Calculated properties

| Formula | Space group | Case | lab value | Method | Remark | Result |
|---|---|---|---|---|---|---|
| CaHfTe6Y2 | C2/m | - | - | r2SCAN+rVV10 | - | bulk modulus K 30 GPa |
| Ca7O2Sn3 | Cmmm | - | - | r²SCAN | - | formation enthalpy -1.54 eV atom⁻¹ |
| (010) β-SiZr surface | - | - | - | r²SCAN | - | vacuum work function 3.14 eV |
| CaCl6Cs2Zn | Fm-3m | - | - | r²SCAN | - | r2SCAN electronic dielectric constant 2.98 |
| (10-10) Ru3Sc5 surface | P6_3/mcm | - | - | r²SCAN | on the Sc side of (10−10), C next to Sc, H to Ru and Sc | r2SCAN CH4(g) dissociative chemisorption barrier 0.56 eV; dissociation barrier of adsorbed CH4 (r2SCAN) 0.69 eV; TS energy for CH4 bond scission calculated with the r2SCAN meta-GGA 0.56 eV; E_ads(dissociated CH4, adjacent fragments, r2SCAN) -0.64 eV |
| WZ AlAs | - | - | AlAs (cubic, F-43m): smallest direct gap = 2.95 eV | r²SCAN | - | calculated lowest direct bandgap 2.29 eV |
| Al3Co5Ti2 | R-3m | - | - | r²SCAN | - | mean atomic volume 12.1 Å³ per atom |
| B5Ir3Pt2Ru2 | P3m1 | - | - | r2SCAN+rVV10 | - | net magnetic moment μ 0.00 μB per atom |
| PRu2S3 | P2_1 | - | - | PBEsol | - | mean atomic volume 14.7 Å³ per atom |
| SbTeTi | P4/nmm | - | - | r²SCAN | - | net magnetic moment μ 0.00 μB per atom |
| Ba2O6Os | Fm-3m | - | - | r²SCAN | - | mean surface energy of the equilibrium morphology 0.30 J/m^2; degree of flatness of the equilibrium particle shape 1; crystal elongation from the Wulff construction 1; formation energy of a 5-nanometer particle -2.040 eV atom⁻¹ |
| La5RhTe4 | P-42m | - | - | r2SCAN+rVV10 | - | ρ 6.67 g cm⁻³; E_hull (compound itself excluded from the hull) 40 meV/atom; atomization energy per atom 5.29 eV atom⁻¹; total DOS at the Fermi energy 0.60 per eV per atom |
| Al13O20 | C2/m | - | - | r²SCAN | - | formation enthalpy -3.18 eV atom⁻¹ |
| Cd2CoO6Te | P2_1/c | - | - | r²SCAN | - | mean atomic volume 11.5 Å³ per atom |
| (100) AlGaNdO6Tb surface | P2_1 | against: GaN | - | band alignment (HSE06, as a correction to r2SCAN) | a learned potential puts a cut that couldn't be used 0.15 J/m² lower; 4f levels left out | HSE06 CBO vs. GaN 2.75 eV; HSE06 VBO for holes coming from GaN 0.88 eV; HSE06 barrier min(Φ_e, Φ_h) for injection from GaN at the most stable surface 0.88 eV |
| IrO3Rb | P6_3/mmc | - | - | r²SCAN | - | elastic shear modulus 28 GPa; Young's modulus E 73 GPa |
| AlBaPt | P-6m2 | - | - | r²SCAN | - | mean atomic volume 27.5 Å³ per atom |
| Cl8Rb2Sr3 | C2/m | - | - | r2SCAN+rVV10 | - | net magnetic moment μ 0.00 μB per atom |
| Bi2Ge2O7 | Fd-3m | (210) surface | - | r²SCAN | may be polar | E_surf 0.80 J/m^2 |
| B2Li3N4Y | P-3m1 | - | - | PBEsol, at the ground state's structure | - | estimated E_C − E_5d(Ce³⁺) 0.60 eV |
| KCu2Sb | C2/m | - | - | vdW-DF3-opt2 | - | net magnetic moment μ 0.00 μB per atom |
| BLiMgN2 | I-4m2 | missing nitrogen atom (v_N) | - | the study of a defect in DD-RSH-CAM (with r2SCAN's lattice and size correction) | - | E_C − E_D of the anion vacancy (DD-RSH-CAM) 0.97 eV; depth of the deepest CTL from the closest band edge (DD-RSH-CAM functional) 0.97 eV |
| tetrahedrite-type Cu12Sb4Se13 | - | - | - | r²SCAN | - | mean atomic volume 21.8 Å³ per atom |
| Rh7PdZn6Te | P4mm | - | - | r²SCAN | - | calculated E_gap 0.00 eV |